DFT results

Within mBEEF, Zr4N2AsSb [P-6m2] is found to have a density of states within about 0.2 eV of the Fermi energy of 0.365 states/eV per atom.
Within LDA, BaSrPtSi [R3m] (at the lattice parameters of BaSrPtGe) is found to have a density of states within about 0.2 eV of the Fermi energy of 0.669 states/eV per atom and a ⟨v_F⟩ of 2.596 10⁵ m/s.
Ti3Si [Pm-3n] (at the lattice parameters of V3Si) was studied in WC, where its density of states within about 0.2 eV of the Fermi energy equals 1.160 states/eV per atom.
Within HSE12s+SOC, Y4AgZn [P4/mmm] is found to have a density of states within about 0.2 eV of the Fermi energy of 0.847 states/eV per atom.